With r2SCAN+rVV10, we obtain for SrLa2P [R-3m] a resistivity times mean free path along worst axis of 65.5 ×10⁻¹⁶ Ω m².

Calculations on IrBi2 [P2_1/c] with r2SCAN+rVV10 yield an elastic constant (C44) of 53.7 GPa, an elastic constant (C55) of 48.8 GPa, an elastic constant (C66) of 74.5 GPa, an elastic constant (C15) of 4.7 GPa, an elastic constant (C25) of -16.3 GPa and an elastic constant (C35) of -19.2 GPa.

Calculations on LaRh2Sb [Pnma] with DFT-r2SCAN yield a formation energy of -0.86 eV/atom.

With DFT-HSE06, we obtain for BaGa2O4 [P6_322] a calculated band gap of 4.81 eV.